DFT results

## α-cristobalite SiO₂(101) slab terminated with OCH₃ at 4.9 groups/nm², reaction MoCl5 → MoCl4* + Cl* (opening one of the surface's Si-O bonds), 1.63 nm² cell, gas at 10 Pa
transition-state theory on optB88-vdW//r²SCAN+rVV10 results
remark: r2SCAN+rVV10 missed its lab check on sticking probabilities; a lower path may exist; with estimated vibrations
log10(k/s⁻¹) from the adsorbed state at 250 °C: -16.6

## amorphous HfO₂ with 6.7 × 10¹⁴ F atoms/cm², reaction MoO2Cl2 → MoO2Cl* + Cl* (with one of the surface's O pulled off it and onto the Mo in the product's settled form), 1.19 nm² cell, gas at 10 Pa
transition-state theory on HSE06-D3(BJ)//r²SCAN+rVV10 results
remark: r2SCAN+rVV10 missed its lab check on sticking probabilities; includes a rearrangement of the surface; one patch of a glass that a learned potential made; the slab has a lower form
Arrhenius activation energy for reaction from the adsorbed state (250 °C): 0.70 eV
log10(k/s⁻¹) from the adsorbed state at 250 °C: 6.1
log₁₀ of the forward reaction rate per surface site (s⁻¹) at 250 °C, back reaction ignored: 4.2

## clean (100) surface of TiN, reaction [I]* + Ru(EtCp)2 → EtCp* + [I]Ru(EtCp)* (Ru(EtCp)2 = bis(ethylcyclopentadienyl)ruthenium) at a full inhibitor layer of iodoethane (bound by EtI → C2H5* + I*; 1.7 per nm²), less one molecule per cell,, 1.78 nm² cell, gas at 10 Pa
transition-state theory on rev-vdW-DF2//r²SCAN+rVV10 results
remark: not checked against measurements; the product can fall back, so it assumes a further step that takes 1 s; with estimated vibrations
log10 of net reaction events per site per second at 150 °C, disregarding competing reactions: -12.8
log10 of net reaction events per site per second at 250 °C, disregarding competing reactions: -12.5
log10 of net reaction events per site per second at 350 °C, disregarding competing reactions: -12.7

## bare Cu(111), tricarbonyl(trimethylenemethane)ruthenium adsorbed on a full inhibitor layer of 1,2,4-triazole (bound by triazole → C2H2N3* + ½ H2; 5.4 per nm²), less one molecule per cell,, 1.48 nm² cell
rev-vdW-DF2//r²SCAN+rVV10 results
remark: not checked against measurements; the inhibitors move aside, over an unknown barrier
E_ads of the molecule (negative = bound): -0.43 eV

## 0.50 ML O/W(110) in the (2×1) phase (3-fold hollow sites), reaction Hf(NMe2)4 → C8H23HfN4* + H* (by C-H scission, on the surface's metal atoms; Hf(NMe2)4 = tetrakis(dimethylamido)hafnium) at a full inhibitor layer of aniline (bound by aniline → C6H6N* + ½ H2; 3.5 per nm²), 1.70 nm² cell
optB88-vdW//r²SCAN+rVV10 results
remark: not checked against measurements
TS energy relative to separated reactants: 0.89 eV
ETS − EIS, with the adsorbed state as initial state (IS): 1.70 eV
change in transition-state energy due to the inhibitor (inhibited − uninhibited, most favorable site on each): 3.07 eV

## bare Co(0001) surface, reaction Ru(EtCp)(dmpd) → Ru(EtCp)* + dmpd* (Ru(EtCp)(dmpd) = (2,4-dimethylpentadienyl)(ethylcyclopentadienyl)ruthenium), 0.84 nm² cell
RPBE//r²SCAN+rVV10 results
remark: not checked against measurements
energy change of reaction from isolated reactants to adsorbed products: 1.10 eV

## Si0.5Ge0.5(100)-(2×1), with one Cl on each dimer atom, reaction GeCl4 → GeCl3* + Cl* (opening one of the surface's Si-Ge bonds), 1.22 nm² cell
rev-vdW-DF2//r²SCAN+rVV10 results
remark: r2SCAN+rVV10 missed its lab check on barriers; a lower path may exist; one random arrangement of the alloy
ETS − EIS, with the adsorbed state as initial state (IS): 2.55 eV
TS energy relative to separated reactants: 2.28 eV

## native Mo oxide modelled as amorphous MoO₃ at an OH density of 4.1 nm⁻², after the reaction O-H* + MoF₆ → O-MoF₅* + HF, reaction MoF5* + H2 → MoHF4* + HF, 1.46 nm² cell
optB88-vdW//r²SCAN+rVV10 results
remark: not checked against measurements; from a constrained structure, not a true saddle; one patch of a glass that a learned potential made; the precursor's own reaction is doubtful
ETS − EIS, with the adsorbed state as initial state (IS): 1.63 eV
TS energy relative to separated reactants: 1.52 eV

## bare Ru(0001) surface, reaction [C5H6O2]H* + CoCp2 → [C5H6O2]Co(C5H5)* + CpH (CoCp2 = bis(cyclopentadienyl)cobalt) at a full inhibitor layer of acetylacetone (enol) (bound by Hacac → C5H7O2* + ½ H2; 2.5 per nm²), 1.57 nm² cell
rev-vdW-DF2//r²SCAN+rVV10 results
remark: not checked against measurements
TS energy relative to separated reactants: 1.25 eV
ETS − EIS, with the adsorbed state as initial state (IS): 2.15 eV
energy change of reaction from isolated reactants to adsorbed products: 0.26 eV
reaction energy to the fully separated products, referenced to the separated reactants: 0.62 eV

## a-Si₃N₄ with 4.3 NH₂/nm² and 4.3 NH/nm², Mo(CO)6 adsorbed on a full inhibitor layer of octylphosphonic acid (bound by OctPO3H2 + NH2* → PC8H18O3* + NH3; 4.3 per nm²), 1.16 nm² cell
r²SCAN+rVV10 results
remark: not checked against measurements; one patch of a glass that a learned potential made; the slab has a lower form
E_ads of the molecule (negative = bound): -0.49 eV

## Mo(110), with half a layer of O in threefold hollows (2×1), reaction Ru(tmm)(CO)3 → RuC6H6O2* + CO* (Ru(tmm)(CO)3 = tricarbonyl(trimethylenemethane)ruthenium) at a full inhibitor layer of butanethiol (bound by BuSH → C4H9S* + ½ H2; 5.0 per nm²), less one molecule per cell,, 1.82 nm² cell
optB88-vdW//r²SCAN+rVV10 results
remark: not checked against measurements; a higher saddle may lie on the way; an unconfirmed saddle; the reference layer relaxed to a lower form
TS energy relative to separated reactants: 1.65 eV
ETS − EIS, with the adsorbed state as initial state (IS): 2.28 eV
change in transition-state energy due to the inhibitor (inhibited − uninhibited, most favorable site on each): 2.06 eV

## amorphous Al₂O₃ with adsorbed O-Mo(PhEt)(PhEt·H)* (OH density 7.2 per nm²) from the addition of bis(ethylbenzene)molybdenum to O-H* with no gas-phase byproduct, H2 adsorbed, 2.22 nm² cell
ωB97M-V//r²SCAN+rVV10 results
remark: not checked against measurements; one patch of a glass that a learned potential made; the slab has a lower form
E_ads of the molecule (negative = bound): -0.07 eV

## native cobalt oxide, modelled as wurtzite CoO(0001) with 5.7 bridging OH/nm², reaction Mo(cht)(CO)3 → C10H7MoO3* + H* (by C-H scission, and then H2O leaves to the gas, taking the surface's OH with it; Mo(cht)(CO)3 = tricarbonyl(cycloheptatriene)molybdenum), 1.40 nm² cell, gas at 10 Pa
transition-state theory on rev-vdW-DF2//r²SCAN+rVV10 results
remark: this method missed its lab check on sticking probabilities; a lower path may exist; includes a rearrangement of the surface; the adsorbed molecule has a nearly broken bond; this method nearly closes the oxide's gap
Arrhenius activation energy for reaction from the adsorbed state (250 °C): 1.29 eV
log10(k/s⁻¹) from the adsorbed state at 250 °C: -0.1